Simulation summary

compound & symmetry & system & functional & P–C bond length at the defect (64-site supercell, single k-point) [angstrom] \\
\hline
zinc-blende indium phosphide & F-43m & complex of a P-on-In antisite defect and C incorporated on the P sublattice, q = -1, C3v & RPBE at r2SCAN's lattice & 1.768 \\